Computed values

At the ωB97M-V/SMD//B3LYP-D4 with 12 explicit outer waters level, the reaction [Ni(H₂O)₆]²⁺ + C₃H₃N₂⁻ ⇌ [Ni(C₃H₄N₂)(OH)(H₂O)₄]⁺ + H₂O in aqueous solution (ligand, in any protonation state: imidazole) (remark: this method missed its lab check; the method's mean absolute error on like measurements is 1.8 log units) shows a log10 K_assoc at T = 25 °C of 12.5 and a ΔG°_rxn(25 °C) of -71.6 kJ/mol.

According to r²SCAN-D4/SMD//B3LYP-D4 with no outer waters, the aqueous equilibrium [Au(S2O3)(H2O)]⁻ + S2O3²⁻ ⇌ [Au(S2O3)2]³⁻ + H2O (ligand, in any protonation state: thiosulfate) (remark: the same calculation in ωB97M-V/SMD missed its lab check; the method's mean absolute error on like measurements is 8.8 log units) has a log10 K_assoc at T = 25 °C of 19.1.

At the PBE0-D3(BJ)/SMD//B3LYP-D4 with no outer waters level, the solution-phase equilibrium C₂H₃O₃⁻ + [Co(H₂O)₆]²⁺ ⇌ [Co(C₂H₃O₃)(H₂O)₄]⁺ + 2 H₂O (solvent: water) (ligand, in any protonation state: glycolate) (remark: the same calculation in ωB97M-V/SMD missed its lab check; the method's mean absolute error on like measurements is 8.8 log units) shows a log10 K_assoc at T = 25 °C of 5.9.

According to r²SCAN-D4/SMD//B3LYP-D4 with 12 explicit outer waters, the formation of [Cu(C₅H₇NO₄)(H₂O)]⁻ from [Cu(H₂O)₄]⁺ and C₅H₇NO₄²⁻ in aqueous solution with release of 3 H₂O (ligand, in any protonation state: L-glutamate) (remark: the same calculation in ωB97M-V/SMD missed its lab check; the method's mean absolute error on like measurements is 1.9 log units) has a log10 K_assoc at T = 25 °C of 9.8.